With r²SCAN, we obtain for Y7Ga16Sb (Amm2, #38) a total magnetic moment per atom of 0.00 Bohr magnetons per atom.
With r²SCAN, we obtain for LiMo2O6 (P42/mnm, #136) (remark: the magnetic order is undecided) a total magnetic moment per atom of 0.05 Bohr magnetons per atom.
Calculations on BaLa2O4 (Pnma, #62) with r²SCAN yield a total magnetic moment per atom of 0.00 Bohr magnetons per atom.
With r²SCAN, we obtain for LaNi2SbP (P4/nmm) a total magnetic moment per atom of 0.00 Bohr magnetons per atom.
Calculations on cubic cesium nitrate with r²SCAN yield a total magnetic moment per atom of 0.00 Bohr magnetons per atom.
Calculations on Ti6PdZn (Pm-3) with optB88-vdW yield a total magnetic moment per atom of 0.00 Bohr magnetons per atom.
Calculations on Bi6MoO12 (R-3, #148) with r²SCAN yield a total magnetic moment per atom of 0.00 Bohr magnetons per atom.
With r²SCAN, we obtain for Hf4NbC4N (Cm, #8) a total magnetic moment per atom of 0.00 Bohr magnetons per atom.
Calculations on Mg2As2O7 (magnesium pyroarsenate) (C2/c, #15) with r²SCAN yield a total magnetic moment per atom of 0.00 Bohr magnetons per atom.
With GGA-PBEsol, we obtain for IrTe2 (iridium ditelluride) (P-3m1, #164) a total magnetic moment per atom of 0.00 Bohr magnetons per atom.
With r²SCAN, we obtain for Ba2TiGe2O8 (barium titanium germanate) (P4bm, #100) a total magnetic moment per atom of 0.00 Bohr magnetons per atom.
Calculations on Y2AlC (P63/mmc, #194) with r²SCAN (remark: the magnetic order is undecided) yield a total magnetic moment per atom of 0.06 Bohr magnetons per atom.